{"formula": "TlMnRuO₆", "sg": "P312, trigonal", "xc": "HSE06", "calculated Eg [eV]": 2.00}
{"formula": "Y2MnCo3Ge4", "sg": "P-4m2", "xc": "r2SCAN", "largest spin magnetic moment in an atom-centered sphere [μB]": 3.65}
{"formula": "Ba₂TbNbO₆", "sg": "I4/m, tetragonal", "xc": "r2SCAN", "me* (DOS) [m_0]": 3.6, "effective density of states in the conduction band at 300 K [per cm³]": 1.7e+20, "E_CB2 − E_CB1 [eV]": 0.00, "hole effective mass mh* [m_0]": 2.9, "valence-band density-of-states effective mass [m_0]": 10, "effective valence band density of states (300 K) [per cm³]": 8e+20}
{"formula": "SrLaFeSnO₆", "sg": "Pc, monoclinic", "xc": "r²SCAN+U", "effective electron mass at 14° to the ab-plane normal [m_0]": 49}
{"formula": "Sr₃Cu₂Fe₂O₅S₂", "sg": "I4/mmm, tetragonal", "xc": "r2SCAN", "Néel temperature [K]": 677, "mean-field transition temperature TMF [K]": 1430, "Curie–Weiss temperature [K]": -1530, "bandwidth of the spin-wave dispersion [meV]": 154, "maximum magnon propagation speed [km/s]": 54}
{"formula": "Cu₃Zn₄Al", "sg": "C2/m, monoclinic", "xc": "r2SCAN", "E_f [eV/atom]": -0.11}
{"formula": "Tl2Zn(H2P2O7)2·2H2O", "sg": "P-1", "xc": "r2SCAN", "elastic constant C44 [GPa]": 10.1, "elastic constant C55 [GPa]": 6.1, "elastic constant C66 [GPa]": 7.4, "elastic constant C14 [GPa]": -0.3, "elastic constant C15 [GPa]": 2.0, "elastic constant C16 [GPa]": 6.9}
{"formula": "MgNi₂SbO₆", "sg": "R3, rhombohedral", "case": "121Sb Mössbauer spectrum", "xc": "r2SCAN", "isomer shift at Sb nuclei (InSb standard) [mm/s]": 7.35, "Mössbauer quadrupole coupling of antimony [mm/s]": -0.94, "electric field gradient Vzz at Sb [×10²¹ V/m²]": 2.15, "asymmetry parameter of the electric field gradient at Sb": 0.00}
{"formula": "CuZrSnS₄", "sg": "Imma, orthorhombic", "xc": "r2SCAN", "Cu–S nearest-neighbor distance [angstrom]": 2.32, "Zr–S nearest-neighbor distance [angstrom]": 2.56, "Sn–S nearest-neighbor distance [angstrom]": 2.66}
{"formula": "Mg₈Pt₂Ge", "sg": "Immm, orthorhombic", "xc": "r2SCAN", "Pt 5d orbital occupancy per atom": 9.5, "band center ε_5d − EF of occupied Pt states [eV]": -3.43, "Ge 4s orbital occupancy per atom": 1.8, "band center ε_4s − EF of occupied Ge states [eV]": -8.59, "Ge 4p orbital occupancy per atom": 4.4, "band center ε_4p − EF of occupied Ge states [eV]": -2.84}
{"formula": "Ba₄UTi₃O₁₂", "sg": "I4/mmm, tetragonal", "xc": "r²SCAN+U", "Ti–O nearest-neighbor distance [angstrom]": 1.96, "U–O nearest-neighbor distance [angstrom]": 2.12, "Ba–O nearest-neighbor distance [angstrom]": 2.90}
{"formula": "CsLiReBr₆", "sg": "P3̄1c, trigonal", "xc": "r²SCAN+rVV10", "VB1–VB2 splitting in the spin channel of the VBM [eV]": 0.00}
{"formula": "CsK₂CdI₅", "sg": "I4/mcm, tetragonal", "xc": "r²SCAN+rVV10", "E_f [eV/atom]": -1.39}
{"formula": "SrCuZn₂Ga", "sg": "Imm2, orthorhombic", "xc": "r2SCAN", "ρ × λ (worst axis) [×10⁻¹⁶ Ω m²]": 17.3}
{"formula": "La₂Ag₂Sn", "sg": "Immm, orthorhombic", "xc": "r2SCAN", "mean La Bader volume [Å^3]": 25.2, "mean Ag Bader volume [Å^3]": 25.5, "mean Sn Bader volume [Å^3]": 32.5}
{"formula": "CaS2O6", "sg": "R3", "xc": "r²SCAN+rVV10", "energy separation between the two highest valence bands [eV]": 0.33}